Computed values

Crystal	Space group	Theory	Remark	Result	experimental value
Bi2O2(SO4)	C2/c, No. 15	HSE06	-	calculated smallest direct band-gap energy E_g,dir 4.33 eV	-
Y2ScN3	P-3m1, No. 164	HSE06	-	calculated smallest direct band-gap energy E_g,dir 1.63 eV; calculated E_gap with SO coupling 0.97 eV; volumetric mass density 5.45 g/cm³; energy relative to competing phases 52 meV atom⁻¹	-
CdAlAsSe	R3m, No. 160	HSE06	-	calculated smallest direct band-gap energy E_g,dir 1.94 eV; volumetric mass density 4.78 g/cm³; energy relative to competing phases 19 meV atom⁻¹	-
CaSc2S4	Pnma, No. 62	HSE06	-	calculated smallest direct band-gap energy E_g,dir 2.22 eV	-
Bi2SiS4	R-3m, No. 166	HSE06+D3	-	calculated smallest direct band-gap energy E_g,dir 0.87 eV; calculated E_gap with SO coupling 0.31 eV; volumetric mass density 6.07 g/cm³; energy relative to competing phases 298 meV atom⁻¹	-
NbSeF9	R3, No. 146	HSE06	-	calculated smallest direct band-gap energy E_g,dir 7.05 eV	-
ordered CdSe0.75S0.25	Pmn2_1, No. 31	HSE06	-	calculated smallest direct band-gap energy E_g,dir 1.72 eV	-
RbSnBr3	Pnma, No. 62	HSE06	-	calculated smallest direct band-gap energy E_g,dir 3.44 eV	-
SrSbO3	P2_1/c, No. 14	HSE06	-	calculated smallest direct band-gap energy E_g,dir 2.95 eV; volumetric mass density 6.00 g/cm³; energy relative to competing phases 143 meV atom⁻¹	-
CuInI4	I-4	HSE06	-	calculated smallest direct band-gap energy E_g,dir 2.42 eV; calculated E_gap with SO coupling 2.16 eV	-
tetragonal ZrOS	P4/nmm, No. 129	HSE06	-	calculated smallest direct band-gap energy E_g,dir 1.60 eV; calculated E_gap with SO coupling 1.55 eV; volumetric mass density 5.68 g/cm³; energy relative to competing phases 27 meV atom⁻¹	ZrOS (phase not stated): density 4.87 g/cm³
Ga3SiCN3	Pm, No. 6	HSE06	-	calculated smallest direct band-gap energy E_g,dir 3.82 eV	-
Mg3ZnTe4	I-42m	HSE06	-	calculated smallest direct band-gap energy E_g,dir 3.00 eV; calculated E_gap with SO coupling 2.71 eV	-
Sr6HfO8	Fm-3m, No. 225	HSE06	-	calculated smallest direct band-gap energy E_g,dir 5.14 eV; volumetric mass density 5.33 g/cm³; energy relative to competing phases 11 meV atom⁻¹	-
Ba2PrSbO6	R-3, No. 148	HSE06	4f levels left out	calculated smallest direct band-gap energy E_g,dir 5.79 eV; calculated E_gap with SO coupling 5.70 eV	-
CdGa4As4S	R3m, No. 160	HSE06	-	calculated smallest direct band-gap energy E_g,dir 1.24 eV; calculated E_gap with SO coupling 1.13 eV	-